Relaxed structures from a DFT study of interstitial N at the (114)[1-10] symmetric tilt grain boundary in C11b MoSi2

They can include metastable forms and reference structures, such as a clean host or a free molecule. Learned potentials proposed many of the starting structures, and made any amorphous part.

A slab (48 Mo, 1 N and 96 Si atoms, net moment 0.8 μB), relaxed in r2SCAN with the first 24 atoms held:
145
Lattice="6.792 -5.9819 0 6.792 5.9819 0 0 0 35.92" pbc="T T F"
Si 2.052 0.13 16.226
Si 6.58 0.13 16.226
Si 11.108 0.13 16.226
Si 6.548 -2.53 16.537
Si 4.284 3.452 16.537
Si 8.812 3.452 16.537
Mo 6.553 -5.111 17.121
Mo 4.289 0.871 17.121
Mo 8.817 0.871 17.121
Si 4.532 -1.551 17.494
Si 9.06 -1.551 17.494
Si 6.796 4.431 17.494
Si 7.612 -3.339 18.455
Si 5.348 2.643 18.455
Si 9.876 2.643 18.455
Mo 2.321 -0.945 18.718
Mo 6.849 -0.945 18.718
Mo 11.377 -0.945 18.718
Si 2.659 1.523 19.21
Si 7.187 1.523 19.21
Si 11.715 1.523 19.21
Si 4.719 -1.729 19.872
Si 9.247 -1.729 19.872
Si 6.983 4.253 19.872
Si 4.021 -2.664 6.495
Si 8.549 -2.664 6.495
Si 6.285 3.318 6.495
Mo 2.046 0.941 6.883
Mo 6.574 0.941 6.883
Mo 11.102 0.941 6.883
Si 1.989 -1.564 7.261
Si 6.517 -1.564 7.262
Si 11.045 -1.564 7.262
Si 6.567 -4.23 7.659
Si 4.303 1.751 7.659
Si 8.831 1.751 7.659
Mo 4.311 -0.801 8.266
Mo 8.839 -0.801 8.266
Mo 6.575 5.181 8.266
Si 4.335 -3.384 8.798
Si 8.863 -3.384 8.798
Si 6.599 2.598 8.798
Si 2.05 0.057 9.235
Si 6.578 0.057 9.235
Si 11.106 0.057 9.235
Mo 6.578 -2.504 9.714
Mo 4.314 3.478 9.714
Mo 8.842 3.478 9.714
Si 6.58 -5.055 10.209
Si 4.316 0.927 10.209
Si 8.844 0.927 10.209
Si 4.318 -1.641 10.687
Si 8.846 -1.641 10.687
Si 6.582 4.341 10.687
Mo 2.05 1.774 11.224
Mo 6.578 1.774 11.224
Mo 11.106 1.774 11.224
Si 2.053 -0.785 11.707
Si 6.58 -0.785 11.707
Si 11.108 -0.785 11.706
Si 6.58 -3.359 12.182
Si 4.316 2.623 12.182
Si 8.844 2.623 12.182
Mo 4.315 0.063 12.678
Mo 8.843 0.063 12.678
Mo 13.371 0.063 12.678
Si 4.314 -2.508 13.21
Si 8.842 -2.508 13.21
Si 6.578 3.474 13.21
Si 2.051 0.905 13.679
Si 6.579 0.905 13.679
Si 11.107 0.905 13.679
Mo 2.054 -1.634 14.178
Mo 6.582 -1.634 14.178
Mo 11.11 -1.634 14.178
Si 6.581 -4.227 14.678
Si 4.317 1.755 14.678
Si 8.845 1.755 14.678
Si 4.311 -0.773 15.113
Si 8.839 -0.773 15.113
Si 6.575 5.209 15.113
Mo 4.327 -3.341 15.626
Mo 8.855 -3.341 15.626
Mo 6.591 2.64 15.626
Mo 7.045 -5.198 20.284
Mo 4.782 0.783 20.282
Mo 9.31 0.784 20.285
Si 6.97 -2.633 20.781
Si 4.708 3.348 20.778
Si 9.236 3.35 20.783
Si 2.487 -0.049 21.234
Si 7.016 -0.047 21.235
Si 11.544 -0.044 21.237
Mo 4.738 -3.473 21.739
Mo 9.266 -3.475 21.728
Mo 7.004 2.507 21.732
Si 4.745 -0.9 22.278
Si 9.273 -0.903 22.271
Si 7.007 5.083 22.278
Si 7.003 -4.332 22.716
Si 4.739 1.647 22.709
Si 9.268 1.65 22.715
Mo 2.484 -1.771 23.215
Mo 7.015 -1.772 23.212
Mo 11.542 -1.769 23.207
Si 2.48 0.78 23.733
Si 7.006 0.787 23.737
Si 11.537 0.797 23.747
Si 4.747 -2.614 24.211
Si 9.272 -2.634 24.187
Si 7.01 3.352 24.196
Mo 0.215 -0.059 24.7
Mo 4.746 -0.054 24.693
Mo 9.28 -0.062 24.698
Si 7.012 -3.476 25.223
Si 4.737 2.494 25.203
Si 9.276 2.516 25.239
Si 2.488 -0.905 25.709
Si 6.998 -0.899 25.713
Si 11.539 -0.914 25.68
Mo 2.482 1.631 26.163
Mo 7.01 1.65 26.176
Mo 11.54 1.674 26.217
Si 9.297 -1.821 26.651
Si 4.765 -1.746 26.73
Si 7.018 4.203 26.696
Si 9.194 0.725 27.113
Si 7.033 -5.181 27.179
Si 4.764 0.812 27.183
Mo 7.067 -2.649 27.624
Mo 4.743 3.376 27.612
Mo 9.267 3.329 27.652
Si 11.529 -0.05 28.117
Si 2.462 -0.147 28.208
Si 6.943 0.03 28.344
Si 2.959 2.14 28.716
Si 7.062 2.501 28.664
Si 4.814 -3.291 28.773
Mo 9.231 -1.077 29.02
Mo 4.689 -0.809 29.034
Mo 6.921 5.07 29.066
N 8.287 -3.091 29.445
Si 9.602 1.367 29.394
Si 7.023 -4.355 29.581
Si 11.498 -1.474 30.017

A slab (48 Mo and 96 Si atoms, net moment 1.6 μB), relaxed in r2SCAN with the first 24 atoms held:
144
Lattice="6.792 -5.9819 0 6.792 5.9819 0 0 0 35.92" pbc="T T F"
Si 2.052 0.13 16.226
Si 6.58 0.13 16.226
Si 11.108 0.13 16.226
Si 6.548 -2.53 16.537
Si 4.284 3.452 16.537
Si 8.812 3.452 16.537
Mo 6.553 -5.111 17.121
Mo 4.289 0.871 17.121
Mo 8.817 0.871 17.121
Si 4.532 -1.551 17.494
Si 9.06 -1.551 17.494
Si 6.796 4.431 17.494
Si 7.612 -3.339 18.455
Si 5.348 2.643 18.455
Si 9.876 2.643 18.455
Mo 2.321 -0.945 18.718
Mo 6.849 -0.945 18.718
Mo 11.377 -0.945 18.718
Si 2.659 1.523 19.21
Si 7.187 1.523 19.21
Si 11.715 1.523 19.21
Si 4.719 -1.729 19.872
Si 9.247 -1.729 19.872
Si 6.983 4.253 19.872
Si 4.021 -2.664 6.495
Si 8.549 -2.664 6.495
Si 6.285 3.318 6.495
Mo 2.045 0.941 6.883
Mo 6.573 0.941 6.883
Mo 11.101 0.941 6.883
Si 1.989 -1.565 7.261
Si 6.516 -1.564 7.261
Si 11.044 -1.565 7.261
Si 6.566 -4.231 7.659
Si 4.302 1.751 7.659
Si 8.83 1.751 7.659
Mo 4.311 -0.802 8.266
Mo 8.839 -0.802 8.266
Mo 6.575 5.18 8.266
Si 4.335 -3.385 8.798
Si 8.862 -3.385 8.798
Si 6.598 2.597 8.798
Si 2.05 0.056 9.235
Si 6.578 0.056 9.235
Si 11.106 0.056 9.235
Mo 6.578 -2.504 9.714
Mo 4.314 3.478 9.714
Mo 8.842 3.478 9.714
Si 6.58 -5.055 10.209
Si 4.316 0.927 10.209
Si 8.844 0.927 10.209
Si 4.318 -1.641 10.687
Si 8.845 -1.641 10.687
Si 6.582 4.341 10.687
Mo 2.05 1.774 11.224
Mo 6.578 1.774 11.224
Mo 11.106 1.774 11.224
Si 2.052 -0.785 11.706
Si 6.58 -0.785 11.707
Si 11.108 -0.785 11.706
Si 6.58 -3.359 12.182
Si 4.316 2.623 12.182
Si 8.844 2.623 12.182
Mo 4.315 0.063 12.678
Mo 8.843 0.063 12.678
Mo 13.371 0.063 12.678
Si 4.314 -2.508 13.21
Si 8.842 -2.508 13.21
Si 6.578 3.474 13.21
Si 2.051 0.905 13.679
Si 6.579 0.905 13.679
Si 11.107 0.905 13.679
Mo 2.054 -1.634 14.178
Mo 6.582 -1.634 14.178
Mo 11.11 -1.634 14.178
Si 6.581 -4.227 14.678
Si 4.317 1.755 14.678
Si 8.845 1.755 14.678
Si 4.311 -0.773 15.113
Si 8.839 -0.773 15.113
Si 6.575 5.208 15.113
Mo 4.327 -3.341 15.626
Mo 8.855 -3.341 15.626
Mo 6.591 2.641 15.626
Mo 7.045 -5.199 20.28
Mo 4.782 0.782 20.283
Mo 9.31 0.783 20.281
Si 6.971 -2.632 20.783
Si 4.707 3.346 20.78
Si 9.235 3.35 20.783
Si 2.488 -0.048 21.236
Si 7.016 -0.048 21.237
Si 11.543 -0.046 21.236
Mo 4.738 -3.474 21.734
Mo 9.267 -3.476 21.729
Mo 7.002 2.507 21.73
Si 4.744 -0.897 22.284
Si 9.274 -0.904 22.272
Si 7.007 5.078 22.271
Si 7.004 -4.333 22.712
Si 4.739 1.647 22.717
Si 9.265 1.649 22.712
Mo 2.483 -1.771 23.212
Mo 7.015 -1.771 23.212
Mo 11.541 -1.772 23.208
Si 2.481 0.783 23.739
Si 7.007 0.783 23.739
Si 11.536 0.791 23.736
Si 4.746 -2.62 24.202
Si 9.277 -2.63 24.196
Si 7.007 3.352 24.196
Mo 0.214 -0.059 24.687
Mo 4.746 -0.061 24.703
Mo 9.279 -0.058 24.687
Si 7.019 -3.467 25.227
Si 4.746 2.484 25.227
Si 9.264 2.515 25.227
Si 2.484 -0.897 25.725
Si 7.005 -0.897 25.725
Si 11.537 -0.932 25.69
Mo 2.48 1.642 26.173
Mo 7.011 1.642 26.174
Mo 11.538 1.658 26.191
Si 4.746 -1.761 26.704
Si 9.282 -1.789 26.668
Si 7.002 4.193 26.668
Si 7.008 -5.226 27.111
Si 9.276 0.756 27.111
Si 4.745 0.839 27.271
Mo 7.054 -2.645 27.635
Mo 9.23 3.336 27.635
Mo 4.746 3.379 27.636
Si 11.537 0.013 28.153
Si 2.505 -0.093 28.255
Si 6.985 -0.094 28.256
Si 9.333 -3.461 28.629
Si 6.951 2.524 28.628
Si 4.746 -3.368 28.688
Mo 4.745 -0.927 29.023
Mo 9.338 -0.936 29.042
Mo 6.945 5.048 29.042
Si 7.286 -4.526 29.415
Si 8.987 1.452 29.414
Si 11.537 -1.307 30.087

A slab (48 Mo and 96 Si atoms, net moment 1.8 μB), relaxed in r2SCAN with the first 24 atoms held:
144
Lattice="6.792 -5.9819 0 6.792 5.9819 0 0 0 35.92" pbc="T T F"
Si 2.052 0.13 16.226
Si 6.58 0.13 16.226
Si 11.108 0.13 16.226
Si 6.548 -2.53 16.537
Si 4.284 3.452 16.537
Si 8.812 3.452 16.537
Mo 6.553 -5.111 17.121
Mo 4.289 0.871 17.121
Mo 8.817 0.871 17.121
Si 4.532 -1.551 17.494
Si 9.06 -1.551 17.494
Si 6.796 4.431 17.494
Si 7.612 -3.339 18.455
Si 5.348 2.643 18.455
Si 9.876 2.643 18.455
Mo 2.321 -0.945 18.718
Mo 6.849 -0.945 18.718
Mo 11.377 -0.945 18.718
Si 2.659 1.523 19.21
Si 7.187 1.523 19.21
Si 11.715 1.523 19.21
Si 4.719 -1.729 19.872
Si 9.247 -1.729 19.872
Si 6.983 4.253 19.872
Si 4.021 -2.664 6.495
Si 8.549 -2.664 6.495
Si 6.285 3.318 6.495
Mo 2.046 0.942 6.883
Mo 6.574 0.942 6.883
Mo 11.102 0.941 6.883
Si 1.989 -1.564 7.262
Si 6.517 -1.564 7.262
Si 11.045 -1.564 7.262
Si 6.567 -4.23 7.659
Si 4.303 1.752 7.659
Si 8.831 1.752 7.659
Mo 4.311 -0.801 8.267
Mo 8.839 -0.801 8.267
Mo 6.575 5.181 8.267
Si 4.335 -3.384 8.798
Si 8.863 -3.384 8.798
Si 6.599 2.598 8.798
Si 2.05 0.057 9.235
Si 6.578 0.057 9.235
Si 11.106 0.057 9.235
Mo 6.578 -2.504 9.715
Mo 4.314 3.478 9.715
Mo 8.842 3.478 9.715
Si 6.58 -5.054 10.209
Si 4.316 0.928 10.209
Si 8.844 0.928 10.209
Si 4.318 -1.641 10.687
Si 8.846 -1.641 10.687
Si 6.582 4.341 10.687
Mo 2.05 1.774 11.224
Mo 6.578 1.774 11.224
Mo 11.106 1.774 11.224
Si 2.053 -0.785 11.707
Si 6.58 -0.785 11.707
Si 11.108 -0.785 11.707
Si 6.58 -3.359 12.182
Si 4.316 2.623 12.182
Si 8.844 2.623 12.182
Mo 4.315 0.063 12.678
Mo 8.843 0.063 12.678
Mo 13.371 0.063 12.678
Si 4.314 -2.508 13.21
Si 8.842 -2.508 13.21
Si 6.578 3.474 13.21
Si 2.051 0.905 13.679
Si 6.579 0.905 13.679
Si 11.107 0.905 13.679
Mo 2.054 -1.634 14.179
Mo 6.582 -1.634 14.179
Mo 11.11 -1.634 14.179
Si 6.581 -4.227 14.678
Si 4.317 1.755 14.678
Si 8.845 1.755 14.678
Si 4.311 -0.773 15.113
Si 8.839 -0.773 15.113
Si 6.575 5.209 15.113
Mo 4.327 -3.341 15.626
Mo 8.855 -3.341 15.626
Mo 6.591 2.641 15.626
Mo 7.045 -5.199 20.284
Mo 4.781 0.783 20.284
Mo 9.309 0.783 20.284
Si 6.971 -2.633 20.782
Si 4.707 3.349 20.782
Si 9.235 3.349 20.782
Si 2.487 -0.047 21.236
Si 7.015 -0.047 21.236
Si 11.543 -0.047 21.236
Mo 4.738 -3.474 21.734
Mo 9.265 -3.474 21.734
Mo 7.002 2.508 21.734
Si 4.743 -0.903 22.273
Si 9.271 -0.903 22.273
Si 7.007 5.079 22.273
Si 7.002 -4.332 22.713
Si 4.738 1.649 22.712
Si 9.266 1.65 22.713
Mo 2.484 -1.77 23.214
Mo 7.012 -1.77 23.214
Mo 11.54 -1.769 23.214
Si 2.479 0.789 23.738
Si 7.007 0.789 23.738
Si 11.535 0.789 23.738
Si 4.743 -2.626 24.2
Si 9.271 -2.626 24.2
Si 7.007 3.356 24.2
Mo 0.218 -0.058 24.689
Mo 4.746 -0.058 24.689
Mo 9.274 -0.058 24.689
Si 7.005 -3.471 25.229
Si 4.742 2.511 25.228
Si 9.27 2.511 25.229
Si 2.478 -0.902 25.709
Si 7.006 -0.902 25.708
Si 11.534 -0.902 25.708
Mo 2.48 1.649 26.194
Mo 7.008 1.649 26.193
Mo 11.536 1.648 26.193
Si 4.745 -1.774 26.679
Si 9.273 -1.773 26.679
Si 7.009 4.209 26.679
Si 6.986 -5.212 27.12
Si 4.722 0.77 27.12
Si 9.249 0.771 27.12
Mo 7.013 -2.631 27.638
Mo 4.749 3.35 27.638
Mo 9.277 3.35 27.639
Si 2.492 -0.079 28.257
Si 7.019 -0.079 28.255
Si 11.547 -0.079 28.256
Si 4.808 -3.393 28.652
Si 9.336 -3.392 28.652
Si 7.072 2.589 28.652
Mo 4.746 -0.887 29.03
Mo 9.273 -0.887 29.03
Mo 7.009 5.094 29.03
Si 7.312 -4.492 29.421
Si 5.046 1.49 29.421
Si 9.575 1.49 29.421
